DFT results

| formula | system | method | remark | result |
|---|---|---|---|---|
| boron-doped Hf0.5Zr0.5O2 in the polar Pca2_1 phase, B on 6.25% of cation sites with compensating V_O on 1.56% of O sites | no applied stress, random alloy modelled by one Hf15Zr15B2O63 SQS, single-domain, axis convention: 1 the longest axis, 3 parallel to P on the fluorite-referenced branch | PBEsol | not checked against measurements | stiffness tensor element c11 327 GPa; stiffness tensor element c22 348 GPa; stiffness tensor element c33 361 GPa; stiffness tensor element c23 119 GPa; stiffness tensor element c13 111 GPa; stiffness tensor element c12 123 GPa |
| polar orthorhombic (Pca21) HfO2 with Al on 12.5% of the cation sites, Ti on 6.25% of the cation sites and compensating vacancies on 3.12% of the O sites | stress-free, one quasi-random Hf26Al4Ti2O62 cell, single domain, axis 1 the long one and 3 along the polarization as counted from fluorite | PBEsol | not checked against measurements; the polar phase is strongly distorted | stiffness tensor element c11 253 GPa; stiffness tensor element c22 359 GPa; stiffness tensor element c33 339 GPa; stiffness tensor element c23 117 GPa; stiffness tensor element c13 62 GPa; stiffness tensor element c12 112 GPa |
| wurtzite AlN co-doped with Mg (16.7% of cation sites) and Ta (8.33% of cation sites) | (0001) layer biaxially strained by +2%, one quasi-random Al36Mg8Ta4N48 structure, one polar domain | r²SCAN | not checked against measurements | stiffness tensor element c11 310 GPa; stiffness tensor element c12 109 GPa; stiffness tensor element c13 108 GPa; stiffness tensor element c33 228 GPa; stiffness tensor element c44 113 GPa |
| polar o-phase (Pca21) Hf0.5Zr0.5O2 containing uncompensated O vacancies at a site concentration of 1.56% | one Hf16Zr16O63 quasi-random supercell as a single-domain (001) film, equibiaxial strain of +2%, Voigt axes set with 1 on the long axis and 3 on the polarization vector counted from the fluorite structure | r²SCAN | not checked against measurements | stiffness tensor element c11 233 GPa; stiffness tensor element c22 363 GPa; stiffness tensor element c33 342 GPa; stiffness tensor element c23 104 GPa; stiffness tensor element c13 60 GPa; stiffness tensor element c12 68 GPa |
| polar o-ZrO2 co-doped with cation-site Ga (6.25%) and anion-site F (3.12%) | no applied stress, random alloy modelled by one Zr30Ga2O62F2 SQS, single-domain, axis convention: 1 the longest axis, 3 parallel to P on the fluorite-referenced branch | HSE06 | not checked against measurements | stiffness tensor element c11 295 GPa; stiffness tensor element c22 384 GPa; stiffness tensor element c33 394 GPa; stiffness tensor element c23 129 GPa; stiffness tensor element c13 87 GPa; stiffness tensor element c12 108 GPa |
| yttrium-doped Hf0.5Zr0.5O2 in the polar Pca2_1 phase, Y on 6.25% of cation sites with compensating V_O on 1.56% of O sites | one Hf15Zr15Y2O63 quasi-random supercell as a single-domain (001) film, equibiaxial strain of -2%, Voigt axes set with 1 on the long axis and 3 on the polarization vector counted from the fluorite structure | PBEsol | not checked against measurements | stiffness tensor element c11 419 GPa; stiffness tensor element c22 379 GPa; stiffness tensor element c33 400 GPa; stiffness tensor element c23 145 GPa; stiffness tensor element c13 140 GPa; stiffness tensor element c12 193 GPa |
| polar orthorhombic (Pca21) ZrO2 with Sn on 6.25% of the cation sites | no applied stress, random alloy modelled by one Zr30Sn2O64 SQS, single-domain, axis convention: 1 the longest axis, 3 parallel to P on the fluorite-referenced branch | r²SCAN | not checked against measurements | stiffness tensor element c11 292 GPa; stiffness tensor element c22 374 GPa; stiffness tensor element c33 365 GPa; stiffness tensor element c23 114 GPa; stiffness tensor element c13 70 GPa; stiffness tensor element c12 107 GPa |
| polar orthorhombic (Pca21) Hf0.5Zr0.5O2 with Ga on 6.25% of the cation sites and compensating vacancies on 1.56% of the O sites | (111) film at -1% biaxial strain, one quasi-random Hf15Zr15Ga2O63 cell, single domain, axis 1 the long one and 3 along the polarization as counted from fluorite | r²SCAN | not checked against measurements | stiffness tensor element c11 339 GPa; stiffness tensor element c22 397 GPa; stiffness tensor element c33 403 GPa; stiffness tensor element c23 134 GPa; stiffness tensor element c13 106 GPa; stiffness tensor element c12 134 GPa |
| wurtzite AlN with In on 33.3% of the cation sites | (0001) film at +2% biaxial strain, one quasi-random Al32In16N48 cell, single domain | r²SCAN | not checked against measurements | stiffness tensor element c11 297 GPa; stiffness tensor element c12 103 GPa; stiffness tensor element c13 98 GPa; stiffness tensor element c33 287 GPa; stiffness tensor element c44 94 GPa |
| O-doped wurtzite GaN with O on 6.25% of anion sites and charge-compensating vacancies on 2.08% of cation sites | Ga47N45O3 supercell, cell relaxed to zero stress, no domain walls | r²SCAN | not checked against measurements | stiffness tensor element c11 345 GPa; stiffness tensor element c12 127 GPa; stiffness tensor element c13 92 GPa; stiffness tensor element c33 377 GPa; stiffness tensor element c44 92 GPa |
| polar orthorhombic (Pca21) Hf0.5Zr0.5O2 with Gd on 6.25% of the cation sites, Ga on 6.25% of the cation sites and compensating vacancies on 3.12% of the O sites | stress-free, one quasi-random Hf14Zr14Gd2Ga2O62 cell, single domain, axis 1 the long one and 3 along the polarization as counted from fluorite | PBEsol | not checked against measurements | stiffness tensor element c11 335 GPa; stiffness tensor element c22 372 GPa; stiffness tensor element c33 366 GPa; stiffness tensor element c23 130 GPa; stiffness tensor element c13 116 GPa; stiffness tensor element c12 139 GPa |
| wurtzite ZnS doped with 25% Cd on the cation sites | σ = 0, monodomain, single SQS configuration, Zn36Cd12S48 | HSE06 | not checked against measurements | stiffness tensor element c11 111 GPa; stiffness tensor element c12 54 GPa; stiffness tensor element c13 43 GPa; stiffness tensor element c33 127 GPa; stiffness tensor element c44 25 GPa |
| wurtzite GaN co-doped with Ca (8.33% of cation sites) and Ge (8.33% of cation sites) | σ = 0, monodomain, single SQS configuration, Ga40Ca4Ge4N48 | HSE06 | not checked against measurements | stiffness tensor element c11 321 GPa; stiffness tensor element c12 124 GPa; stiffness tensor element c13 101 GPa; stiffness tensor element c33 336 GPa; stiffness tensor element c44 86 GPa |
| charge-compensated wurtzite Al0.75Sc0.25N with 4.17% of the cation sites and 4.17% of the N sites vacant | σ = 0, monodomain, single SQS configuration, Al34Sc12N46 | r²SCAN | - | stiffness tensor element c11 289 GPa; stiffness tensor element c12 139 GPa; stiffness tensor element c13 108 GPa; stiffness tensor element c33 174 GPa; stiffness tensor element c44 97 GPa |
| ZrO2:(Ca,W) in the polar Pca2₁ phase, on 6.25% and 6.25% of cation sites respectively | no applied stress, random alloy modelled by one Zr28Ca2W2O64 SQS, single-domain, axis convention: 1 the longest axis, 3 parallel to P on the fluorite-referenced branch | r²SCAN | not checked against measurements | stiffness tensor element c11 295 GPa; stiffness tensor element c22 355 GPa; stiffness tensor element c33 354 GPa; stiffness tensor element c23 115 GPa; stiffness tensor element c13 84 GPa; stiffness tensor element c12 109 GPa |
| wurtzite GaN co-doped with Mg (16.7% of cation sites) and Ge (16.7% of cation sites) | σ = 0, monodomain, single SQS configuration, Ga32Mg8Ge8N48 | r2SCAN+rVV10 | not checked against measurements | stiffness tensor element c11 330 GPa; stiffness tensor element c12 126 GPa; stiffness tensor element c13 95 GPa; stiffness tensor element c33 350 GPa; stiffness tensor element c44 90 GPa |